Simulation summary

compound  space group  system  functional  remark  result
rhombohedral Ni4AgCuSn2  R-3m  nickel-site manganese (Mn_Ni) (next to 3 Ag, 1 Cu, 6 Ni and 4 Sn), 25% Mn substitution  PBE  -  lattice constant a 4.364 Å; lattice constant c 21.40 Å; mean distance from the doped site to its 14 nearest neighbours 2.874 Å; change in volume per atom 3.871 %
orthorhombic Ti3VCN  Imm2  -  PET-OMAD-S (machine-learned potential)  -  bulk modulus 170 GPa
monoclinic InAl3As2Sb2  Pm  -  PBEsol  doubtful  volume 27.2 Å³/atom
Cr  -  (001) film, about 10 Å thick, with Ni for the outermost Cr  PBEsol  doubtful  net magnetic moment 0.33 μB/atom